a-Al0.61Hf0.33Ti0.06O1.695; r2SCAN+rVV10 (remark: a learned potential made the glass); density 5.724 g/cm³; Young's modulus 154 GPa; mean coordination of the cations 5.24; mean bond length 1.939 Å; formation energy -3.40 eV/atom
a-Al0.42La0.37Si0.21O1.605; a learned potential; density 4.241 g/cm³; number density 70.56 atoms/nm³; mean coordination of the cations 5.249
amorphous Sb43Ge10Te47; r2SCAN+rVV10 (remark: a learned potential made the glass); density 5.861 g/cm³; Young's modulus 23.1 GPa; mean coordination 2.79; mean bond length 2.851 Å; formation energy 0.0473 eV/atom
a-Y0.3Ta0.26Ti0.26Hf0.18O1.98; r2SCAN+rVV10 (remark: a learned potential made the glass); density 6.616 g/cm³; Young's modulus 119 GPa; mean coordination of the cations 6.25; mean bond length 2.112 Å; formation energy -3.49 eV/atom
amorphous silicon aluminum oxynitride (Al/(Si+Al) = 0.37, N/(N+O) = 0.45); r2SCAN+rVV10 (remark: a learned potential made the glass); density 2.846 g/cm³; Young's modulus 149 GPa; mean coordination of the cations 4.09; mean bond length 1.751 Å; formation energy -2.09 eV/atom
a-Nb0.72Ta0.21Ti0.07O2.465; r2SCAN+rVV10 (remark: a learned potential made the glass); density 4.903 g/cm³; Young's modulus 79.6 GPa; mean coordination of the cations 5.65; mean bond length 1.964 Å; formation energy -2.91 eV/atom
amorphous Ge44As18Se38; r2SCAN+rVV10 (remark: a learned potential made the glass); density 4.805 g/cm³; Young's modulus 34.2 GPa; mean coordination 3.08; mean bond length 2.469 Å; formation energy -0.0600 eV/atom
amorphous silicon aluminum oxynitride (Al/(Si+Al) = 0.22, N/(N+O) = 0.51); r2SCAN+rVV10 (remark: a learned potential made the glass); density 2.855 g/cm³; Young's modulus 171 GPa; mean coordination of the cations 4.09; mean bond length 1.732 Å; formation energy -1.95 eV/atom
a-In0.59Ga0.3Ge0.11O1.555; r2SCAN+rVV10 (remark: a learned potential made the glass); density 6.171 g/cm³; Young's modulus 110 GPa; mean coordination of the cations 5.27; mean bond length 2.055 Å; formation energy -1.85 eV/atom
a-Ti0.63La0.37O1.815; r2SCAN+rVV10 (remark: a learned potential made the glass); density 4.979 g/cm³; Young's modulus 100 GPa; mean coordination of the cations 6.31; mean bond length 2.197 Å; formation energy -3.54 eV/atom
a-Ge–Sb–Te (30 at.% Ge, 20 at.% Sb and 50 at.% Te); r2SCAN+rVV10 (remark: a learned potential made the glass); density 5.731 g/cm³; Young's modulus 27.5 GPa; mean coordination 2.91; mean bond length 2.786 Å; formation energy 0.0485 eV/atom
amorphous In51Zn49 oxide; r2SCAN+rVV10 (remark: a learned potential made the glass); density 6.246 g/cm³; Young's modulus 99.0 GPa; mean coordination of the cations 4.83; mean bond length 2.087 Å; formation energy -1.66 eV/atom
amorphous Zn75Si17Sn8 oxide; r2SCAN+rVV10 (remark: a learned potential made the glass); density 4.991 g/cm³; Young's modulus 89.0 GPa; mean coordination of the cations 4.32; mean bond length 1.937 Å; formation energy -1.91 eV/atom
amorphous silicon oxynitride (N/(N+O) = 0.23); r2SCAN+rVV10 (remark: a learned potential made the glass); density 2.485 g/cm³; Young's modulus 107 GPa; mean coordination of the cations 3.98; mean bond length 1.657 Å; formation energy -2.43 eV/atom
a-Al0.68Si0.27P0.05O1.685; r2SCAN+rVV10 (remark: a learned potential made the glass); density 2.775 g/cm³; Young's modulus 105 GPa; mean coordination of the cations 4.28; mean bond length 1.743 Å; formation energy -3.07 eV/atom
a-Hf0.36Sc0.26Zr0.23Al0.15O1.795; r2SCAN+rVV10 (remark: a learned potential made the glass); density 6.427 g/cm³; Young's modulus 145 GPa; mean coordination of the cations 6.04; mean bond length 2.081 Å; formation energy -3.66 eV/atom